the aqueous oxidation of the Si-Ge bond of SiF3-GeH3 (a cluster model of SiGe) by H2O2, 3 further explicit waters, etchant at 1 mol/L, multistep oxidation | r²SCAN-D4/SMD//B3LYP-D4 (remark: this method missed its lab check; ωB97M-V's barriers for Ge and SiGe are far above those from measured etch rates) | free energy of activation ΔG_act (25 °C, max. rise from reactants or any prior minimum) 25.2 kJ mol⁻¹ | log₁₀(k_TST/s⁻¹) per bond (25 °C, [etchant] = 1 M) 8.4
otherwise H-terminated Si(001)-(2×1), reaction SiH2CH3* → SiH* + CH4(g) (elimination from an adsorbed fragment; the group's CH3 leaves with one of its own H atoms) at the two atoms of one dimer (Si-SiH2CH3 and Si-H), 2.36 nm² cell | transition-state theory on ωB97M-V//r²SCAN+rVV10 with a CCSD(T) cluster correction (remark: not checked against measurements) | decadic logarithm of the kinetic constant for passing over the barrier, k in s⁻¹, at 400 °C -8.0 | decadic logarithm of the kinetic constant for passing over the barrier, k in s⁻¹, at 600 °C -3.1 | decadic logarithm of the kinetic constant for passing over the barrier, k in s⁻¹, at 800 °C 0.0 | decadic logarithm of the kinetic constant for passing over the barrier, k in s⁻¹, at 1000 °C 2.2
bare Ru(0001), reaction AlMe2(OiPr) → AlMe(OiPr)* + Me* (AlMe2(OiPr) = isopropoxodimethylaluminium), 1.01 nm² cell, gas at 10 Pa | transition-state theory on rev-vdW-DF2//r²SCAN+rVV10 (remark: this method missed its lab check on sticking probabilities; an upper limit; no saddle was found) | log10 of the net turnover frequency in s⁻¹ at 150 °C, neglecting competing reactions 4.4 | log10 of the net turnover frequency in s⁻¹ at 250 °C, neglecting competing reactions 4.3 | log10 of the net turnover frequency in s⁻¹ at 350 °C, neglecting competing reactions 4.3 | log10 of the net turnover frequency in s⁻¹ at 450 °C, neglecting competing reactions 3.5
sublimation 1/2 Ga2(NHtBu)2H4(s) → GaC4H12N(g), molecular crystal, space group Pccn, 4 formula units per primitive cell | r²SCAN+rVV10//rev-vdW-DF2 (remark: the same calculation in rev-vdW-DF2 missed its lab check on differences between like compounds) | energy of sublimation in the static-lattice approximation 151.2 kJ mol⁻¹ | enthalpy of sublimation at 298 K, estimated as the static sublimation energy minus 2RT 146.2 kJ mol⁻¹
gadolinium-doped HfO2 in the polar Pca2_1 phase, Gd on 6.25% of cation sites with compensating V_O on 1.56% of O sites, (001) film at 0% biaxial strain, one quasi-random Hf30Gd2O63 cell, single domain, axis 1 the long one and 3 along the polarization as counted from fluorite | r²SCAN+rVV10 (remark: not checked against measurements) | substrate-clamped piezoelectric constant d33,f in the out-of-plane direction -3.70 pm/V
substitutional nitrogen impurity (N_O) in low-density (5.24 g cm⁻³) amorphous InGaZnO4, charge +1, as N bonded to an O, with O bonded to In at 2.28 Å, In at 2.29 Å, Zn at 2.36 Å, In at 2.61 Å, and N bonded to Ga at 1.91 Å, Zn at 1.94 Å, In at 2.21 Å | DFT-r2SCAN (remark: a learned potential made the glass) | O-N bond length 1.528 Å | highest harmonic frequency from a partial Hessian of the defect atoms only 787 cm-1 | AIM charge q(O) of that atom -0.89 e | AIM charge q(N) of that atom -0.94 e
the reaction CHCC* → CH* + C2* on Mo(321) | rev-vdW-DF2 (remark: not checked against measurements) | reaction energy with each species adsorbed separately -0.21 eV
process HBr + Sn(OH)2(CH3)(OSn(OH)2(CH3)) → SnBr(OH)2(CH3) + Sn(OH)3(CH3) in the aqueous phase, undissociated molecules at 1 mol/L in pure water, no explicit solvent | ωB97M-V/SMD//B3LYP-D4 (remark: checked against only a few measurements) | ΔG_rxn at 25 °C -83.9 kJ mol⁻¹ | ΔE_elec of reaction -66.3 kJ mol⁻¹
β-Si3N4, Au_Si, charge -3, Au relaxed off the site, no free-carrier scattering, 1e20 defects/cm³ | HSE06 (partly with r²SCAN force constants) + T-matrix and Boltzmann transport (remark: the same calculation in r2SCAN missed its lab check on dopants that give free carriers; the defect's scattering is probably a little low; this method makes the pure crystal's conductivity far too high) | κ_lat perpendicular to c at 300 K 33.6 W/m-K | phonon thermal conductivity parallel to the c-axis at T = 300 K 63.3 W/m-K
non-crystalline In–Ga–Zn oxide with [In]:[Ga]:[Zn] = 3:1:1, O atom (bonded to 3 In and 1 Zn; 3.89 Å from the defect) at interstitial H (charge -1; as H on metal; nearest metals In at 1.8 Å, In at 2.2 Å, Ga at 2.6 Å, In at 2.8 Å and In at 3.4 Å) | HSE06 on r²SCAN geometries (remark: such values missed their lab check; a learned potential made the glass; usually not the lowest form at this charge; includes a lasting rearrangement of the glass) | oxygen-17 quadrupolar coupling C_Q 3.74 MHz
cubic Ir (Fm-3m), suspended (100)-oriented film, 0.77 nm in thickness,, 4 atomic layers, with 6.7 F atoms/nm² adsorbed in an ordered layer on the top face, 300 K, current along [001] | PBEsol on rescaled r²SCAN geometries (remark: not checked against measurements) | Sharvin conductance per width G_Sh/W at a Fermi-level offset of -0.2 eV 15.4 G₀/nm | Sharvin conductance per width G_Sh/W at a Fermi-level offset of -0.1 eV 15.4 G₀/nm | Sharvin conductance per width G_Sh/W at a Fermi-level offset of +0.1 eV 14.9 G₀/nm | Sharvin conductance per width G_Sh/W at a Fermi-level offset of +0.2 eV 13.4 G₀/nm
H-passivated Si(001)-2×1, except at the reaction site, with a single Ge atom in the closest non-bonded top-layer site of the same type, reaction SiHCl3(g) → SiHCl2* + Cl* (dissociative adsorption) at the two atoms of one dimer (bare Si and bare Si), 2.36 nm² cell | HSE06-D3(BJ)//r²SCAN+rVV10 (remark: r2SCAN+rVV10 missed its lab check on barriers) | E_a from the adsorbed state 0.14 eV | apparent barrier referenced to separated reactants -0.39 eV | reverse activation barrier E_a(rev) 2.25 eV | effective energy barrier (largest climb from any state to any later state on the path) 0.14 eV